First-principles data

With rev-vdW-DF2, we obtain for Hf_Si in IrSi(011) (Si termination, depth 4.5 Å) (axes b < a < c) (remark: a whole plane shifted sideways, so it may depend on the slab's size) a height of Hf above the clean surface's top atoms of -4.53 Å, a displacement of Hf from the lattice site of 0.65 Å, a distance from Hf to the nearest Ir of 2.53 Å, a distance from Hf to the nearest Si of 2.93 Å, a Bader charge of Hf of 1.63 e and a largest displacement of a host atom of 0.72 Å.

With rev-vdW-DF2, we obtain for Hf in place of one Nb atom 1.2 Å below the Si-terminated NbSi2(10-12) surface a height of Hf above the clean surface's top atoms of -1.01 Å, a displacement of Hf from the lattice site of 0.17 Å, a distance from Hf to the nearest Si of 2.67 Å, a distance from Hf to the nearest Nb of 3.22 Å, a Bader charge of Hf of 1.25 e and a largest displacement of a host atom of 0.17 Å.

Calculations on hafnium incorporated at one lattice site of the silicon plane that terminates the (112) surface of tetragonal WSi2 with rev-vdW-DF2 yield a height of Hf above the clean surface's top atoms of 0.24 Å, a displacement of Hf from the lattice site of 0.25 Å, a distance from Hf to the nearest W of 2.68 Å, a distance from Hf to the nearest Si of 2.72 Å, a Bader charge of Hf of 1.15 e and a largest displacement of a host atom of 0.19 Å.

With rev-vdW-DF2, we obtain for substitutional Hf at the Sc site 4.9 Å below the Al/Sc-terminated Al3Sc(111) surface a height of Hf above the clean surface's top atoms of -4.92 Å, a displacement of Hf from the lattice site of 0.01 Å, a distance from Hf to the nearest Al of 2.89 Å, a Bader charge of Hf of 0.66 e and a largest displacement of a host atom of 0.02 Å.